Computed values

With PBEsol, we obtain for SrIn2O4 (Pnma) (+2.4% uniaxial strain along [001], other dimensions held) a strain energy per atom of 5.359 meV atom⁻¹ and a σ (uniaxial, tension positive) of 5.310 GPa.

With r²SCAN, we obtain for rhombohedral Ga3AlAs3Sb (#160) (strained +2.4% in shear between [0001] and [1-100]) a strain energy per atom of 1.667 meV atom⁻¹ and a shear stress τ of 0.922 GPa.

With rigid-ion Morse (force field), we obtain for MgO (magnesium oxide) (+1% strain applied along the [111] axis) a strain energy per atom of 0.778 meV atom⁻¹ and a σ (uniaxial, tension positive) of 2.630 GPa.

With PBEsol, we obtain for hexagonal BaMgPH (#186) ((0001) biaxial strain, ε = -3%) a strain energy per atom of 13.92 meV atom⁻¹ and a mean in-plane stress σ_∥ (positive = tensile) of -3.381 GPa.

Calculations on tetragonal Ni2B (dinickel boride) (#140) (+1.2% strain applied along the [001] axis) with PET-OMAD-S (machine-learned potential) yield a strain energy per atom of 1.003 meV atom⁻¹ and a σ (uniaxial, tension positive) of 3.146 GPa.

With optPBE-vdW, we obtain for trigonal MgCdSTe (#156) (+1% strain applied along the [0001] axis) a strain energy per atom of 0.464 meV atom⁻¹ and a σ (uniaxial, tension positive) of 0.541 GPa.

Calculations on hexagonal GeC (germanium carbide) (#187) ((0001) biaxial strain, ε = -2%) with r²SCAN yield a strain energy per atom of 15.98 meV atom⁻¹ and a mean in-plane stress σ_∥ (positive = tensile) of -10.72 GPa.

With PET-OMAD-S (machine-learned potential), we obtain for trigonal Zn8SeTe7 (#156) ((10-10) biaxial strain, ε = -1%) a strain energy per atom of 1.543 meV atom⁻¹ and a mean in-plane stress σ_∥ (positive = tensile) of -0.920 GPa.

With PBEsol, we obtain for rhombohedral GaAlB2N4 (#160) ((0001) biaxial strain, ε = -1%) a strain energy per atom of 3.116 meV atom⁻¹ and a mean in-plane stress σ_∥ (positive = tensile) of -5.809 GPa.

Calculations on tetragonal MgC2 (magnesium acetylide) (#136) ((110) biaxial strain, ε = +0.8%) with PBEsol yield a strain energy per atom of 0.803 meV atom⁻¹ and a mean in-plane stress σ_∥ (positive = tensile) of 1.550 GPa.

With r²SCAN, we obtain for tetragonal ScAl5N6 (#115) ((110) biaxial strain, ε = +1.6%) a strain energy per atom of 4.199 meV atom⁻¹ and a mean in-plane stress σ_∥ (positive = tensile) of 3.840 GPa.

Calculations on orthorhombic GaAl3N3P (#38) (-1.5% strain applied along the [010] axis) with PBEsol yield a strain energy per atom of 1.961 meV atom⁻¹ and a σ (uniaxial, tension positive) of -3.275 GPa.

With PBEsol, we obtain for tetragonal InGaB2N4 (#121) (ε = +1.6% along [001], all other strain components zero) a strain energy per atom of 2.937 meV atom⁻¹ and a σ (uniaxial, tension positive) of 7.046 GPa.

With PET-OMAD-S (machine-learned potential), we obtain for polar orthorhombic hafnium oxide (#29) ((100) biaxial strain, ε = +2%) a strain energy per atom of 11.94 meV atom⁻¹ and a mean in-plane stress σ_∥ (positive = tensile) of 8.827 GPa.

Calculations on triclinic Au2Tl2I3Br5 (#1) ((001) biaxial strain, ε = -1.5%) with r²SCAN+rVV10 yield a strain energy per atom of 1.226 meV atom⁻¹ and a mean in-plane stress σ_∥ (positive = tensile) of -0.398 GPa.

Calculations on Sr3Ca3SnS8 (R-3m) (+1.5% uniaxial strain along [11-20]) with r²SCAN yield a strain energy per atom of 1.326 meV atom⁻¹ and a σ (uniaxial, tension positive) of 1.069 GPa.